First-principles data

With MS0, we obtain for a (11-20)-oriented surface of rhombohedral TiNb3CN3 in R3m (d_slab = 7.7 Å) a density of states within about 0.2 eV of the Fermi level of 0.346 states/eV per atom.